Computed values

Ba3Bi4In2, (010)-oriented film, with a thickness of about 7 Å, orientation given in the ordered crystal's own axes / HSE12s / computed band gap Eg: 0.4 eV
InLiMgO3 [No. 44] / SevenNet-0+D3(BJ) (machine-learned potential) / incompressibility: 127 GPa
CuGaSe3Zn [No. 8] / HSE06 / mean atomic volume: 23 Å3/atom
B2 HfRu (110), film thickness 9.1 Å / r²SCAN / avg. NN distance rNN: 2.718 Å / geometric slab thickness excluding atomic radii: 6.826 Å / minimum distance between any two atoms: 2.653 Å
HgZn4S4Se [Imm2], (100) surface, 7.8 Å film / MS0 / computed band gap Eg: 1.8 eV
V4W5 [No. 139] / GGA-PBEsol / formation energy from the elements: -0.1 eV/atom
SnGe2Si7 [Imm2], Ga substituting for Si (site 4 of 7), 1 in 35 / optPBE-vdW (remark: doubtful: it includes the strain energy of another functional's geometry) / substitutional energy: 0.2 eV
BaHf2PbS8Sr2 [No. 38] / HISS (remark: doubtful) / directionally averaged hole effective mass (harmonic mean): 0.898 mₑ
Ga2Al3PAs4 [R3m], (11-20) surface, 4.0 Å film / HSE06 / ionisation energy: 6.0 eV
AgAs2Ce (100) [No. 129], film thickness 4.0 Å / LDA / density of states within about 0.2 eV of the Fermi energy: 2.200 states/eV per atom / spin polarization ratio near the Fermi energy: 85.98 % / maximum local spin moment: 0.593 Bohr magnetons
Nb14PtRu [No. 65], neutral antisite Pt on the Nb sublattice (site 2 of 6), 32-atom supercell / r²SCAN / mean radial displacement of the defect's first coordination shell (positive outward): 0.003 Å / maximum host-atom displacement Δr_max: 0.027 Å
Ga2HfZr2 (100) [No. 127], film thickness 10.8 Å / GGA-PBEsol / γ_surf: 2.3 J/m2
Br3LiSn (11-20) [No. 161], film thickness 3.6 Å / rev-vdW-DF2 / computed Eg (direct): 3.452 eV
ordered Sr0.5Ca0.5Si2 [No. 164], Sc-for-Ca substitution, substitution level 1/4 / HSE06 (remark: doubtful: it includes the strain energy of another functional's geometry) / substitutional energy: 0.4 eV
CaCrO3, (001) film, about 8 Å thick, with S for the outermost O / GGA-PBEsol / net magnetic moment μ: 0.5 μB/atom
MoMnFeGa [F-43m], Ge substituting for Ga, 1 in 8 / rMS-RPBEl (remark: doubtful: it includes the strain energy of another functional's geometry) / substitutional energy: 0.0 eV
InPd2Y2 [No. 127] / PET-OMat-S (machine-learned potential) / mean atomic volume: 22 Å3/atom
AlAu4Sn3Sr2 [No. 115], neutral vacant Au site (site 2 of 3), vs. pure elements, 30 atoms/cell / HSE06 (remark: doubtful: it includes the strain energy of another functional's geometry) / defect formation enthalpy ΔHf: 1.1 eV
As3SnZn2 [No. 9], neutral vacant Zn site (site 1 of 2), 36-atom supercell / GGA-PBEsol / density of states within about 0.4 eV of the Fermi energy: 0.267 states/eV per atom
MgO [Fm-3m], Be substituting for Mg, 1 in 27 / LAK / computed largest eigenvalue gap in the neighborhood of the Fermi level: 5.805 eV / computed E_LUMO − E_HOMO: 5.805 eV [experimental value: undoped MgO (magnesia, Fm-3m): band gap 7.8 eV]
wolframite InO4Ta [No. 13], Zn-for-In substitution, substitution level 1/4 / PBEsol+U / net spin magnetic moment per cell: 0.998 Bohr magnetons / maximum local spin moment: 0.088 Bohr magnetons
ordered Ba0.5Sr0.5SnSe2 [No. 10], Bi-for-Sn substitution (site 1 of 2), substitution level 1/8 / r2SCAN-L (remark: doubtful: it includes the strain energy of another functional's geometry) / substitutional energy: 1.0 eV
AgHfZr2, (110)-oriented film, ca. 9 Å thick / GGA-PBEsol / lattice parameter along the a axis: 4.448 Å / lattice constant b: 8.347 Å / avg. NN distance rNN: 2.939 Å / z_max − z_min of the atomic positions: 6.627 Å
MgPd4Pt [No. 65], neutral B interstitial, vs. pure elements, 36 atoms/cell / BEEF-vdW (remark: doubtful: it includes the strain energy of another functional's geometry) / defect formation enthalpy ΔHf: -0.4 eV
Ca2Ni3P4 [No. 115], neutral vacant Ni site (site 3 of 3), vs. pure elements, 36 atoms/cell / HSE06 (remark: doubtful: it includes the strain energy of another functional's geometry) / defect formation enthalpy ΔHf: 1.3 eV
NiCu2Sn4 [C2/m] / HSE06 / density of states within about 0.2 eV of the Fermi energy: 0.267 states/eV per atom
Al2GaNi4Y [No. 166] / r2SCAN+rVV10 / mean atomic volume: 14 Å3/atom
Ti9ZnIn2 [P4/mmm], neutral Ti vacancy (site 4 of 4), 24-atom cell / HSEsol / density of states within about 0.4 eV of the Fermi energy: 0.889 states/eV per atom
AgNi6S8 [No. 148], Cl-for-S substitution (next to 1 Ag and 3 Ni), substitution level 1/16 / r²SCAN / density of states within about 0.4 eV of the Fermi energy: 0.560 states/eV per atom
baryte-type CsMnO4 (001), film thickness 7.9 Å / r²SCAN / computed band gap Eg: 2.5 eV
Hf5AlSn2 [C2/c], neutral Hf vacancy (15-fold site), 32-atom cell, from the pure elements / PET-OMat-S (machine-learned potential) / defect formation enthalpy ΔHf: 2.2 eV
Mo6Ta [No. 166] / EAM (force field) / C44: 119.6 GPa / νH: 0.305 / polycrystalline longitudinal sound velocity: 6.044 km/s / transverse elastic wave velocity in the polycrystal: 3.200 km/s / Debye characteristic temperature from elastic data: 423.5 K